Calculated properties

[r2SCAN+U+rVV10] Tl3CaMn2Cl9 (P-3m1): hole mass (in the ab plane) = 5.3 m_e, hole mass (along c) = 21 m_e
[DFT-r2SCAN] orthorhombic Y3RhPt2ZnIn2 (Amm2): bulk modulus = 108 GPa
[r2SCAN+rVV10] monoclinic Cs2Se5 (C2/m): mean Bader basin volume (Cs) = 37.5 Å³, mean Bader basin volume (Se) = 31.9 Å³
[DFT-r2SCAN] Ca2LaPt (Cmcm): net spin moment (with spin-orbit coupling) = 0.43 μB per formula unit